First-principles data

Compound	Space group	Case	Theory	Remark	Result
rhombohedral LaAlO3	R-3c	H dopant on an O site	r2SCAN	-	Bader charge of the H atom in charge state +1 -0.76 e
1T-HfS2	P-3m1	H dopant on a S site	r2SCAN+rVV10	-	Bader charge of the H atom in charge state +1 -0.65 e
InAl7N8	Cm	H at an interstitial site, an ordered alloy	r2SCAN	-	Bader charge of the H atom in charge state +1 0.25 e; Bader charge of the H atom in charge state -1 -0.88 e
zinc-blende ZnTe	-	H at an interstitial site	r2SCAN+rVV10	-	Bader charge of the H atom in charge state +1 -0.24 e; Bader charge of the H atom in charge state -1 -0.46 e
tetragonal BaTiO3	P4mm	interstitial H	r2SCAN	the perfect host is probably unstable at 0 K	Bader charge of the H atom in charge state +1 0.54 e
zinc-blende GeSi	F-43m	H dopant on a Ge site	r2SCAN	-	Bader charge of the H atom in charge state +1 -0.69 e; Bader charge of the H atom in charge state 0 -0.69 e; Bader charge of the H atom in charge state -1 -0.65 e; Bader charge of the H atom in charge state -2 -0.69 e
interstitial H in a stack of monoclinic HfO2(010) between W(110) electrodes with 5.6 more O per nm²	-	3.3 Å inside the electrode from interface 1, 9.4×10¹³ per cm²	PBEsol	one site in one model	hydrogen Bader charge -0.52 e
GeAsSe	Pnna	H at an interstitial site	r2SCAN+rVV10	-	Bader charge of the H atom in charge state +1 -0.17 e; Bader charge of the H atom in charge state -1 -0.26 e
alpha-Al2O3	-	H at an interstitial site	r2SCAN	-	Bader charge of the H atom in charge state +1 0.60 e; Bader charge of the H atom in charge state -1 -0.80 e
extra H atom at an interstitial site in an amorphous HfO2 stack between TiN(001) electrodes, O-enriched by 5.2 per nm²	-	3.2 Å inside the electrode from interface 1, 8.6×10¹³ per cm²	PBEsol	one site in one model	hydrogen Bader charge -0.34 e
B4C	Cm	H on C's site, on the 2a site with 4 B neighbours at a mean 1.56 Å	r2SCAN	-	Bader charge of the H atom in charge state +1 -0.72 e; Bader charge of the H atom in charge state 0 -0.77 e; Bader charge of the H atom in charge state -1 -0.62 e
cubic Y2O3	Ia-3	H on O's site	r2SCAN	this charge state isn't settled; may be far off, from a poor partition	Bader charge of the H atom in charge state +1 -0.74 e; Bader charge of the H atom in charge state -1 -0.71 e
ZnInGaO4	R3m	H dopant on an O site, on the 3a site with 1 Ga + 3 Zn neighbours at a mean 1.98 Å	r2SCAN	-	Bader charge of the H atom in charge state +1 -0.49 e
wurtzite CdS	P63mc	H dopant on a S site	r2SCAN+rVV10	-	Bader charge of the H atom in charge state +1 -0.41 e; Bader charge of the H atom in charge state -1 -0.40 e
t-ZrO2	-	H dopant on an O site	r2SCAN	this charge state isn't settled	Bader charge of the H atom in charge state +3 0.58 e; Bader charge of the H atom in charge state +1 -0.62 e; Bader charge of the H atom in charge state -1 -0.61 e; Bader charge of the H atom in charge state -3 -0.62 e
zinc-blende AlAs	F-43m	H dopant on an As site	r2SCAN	-	Bader charge of the H atom in charge state +2 -0.78 e; Bader charge of the H atom in charge state 0 -0.84 e; Bader charge of the H atom in charge state -1 -0.87 e; Bader charge of the H atom in charge state -2 -0.85 e
interstitial H in a stack of amorphous Al2O3 between Ru(0001) electrodes	-	3.1 Å inside the electrode from interface 1, 10.5×10¹³ per cm²	LAK	one site in one model	hydrogen Bader charge -0.32 e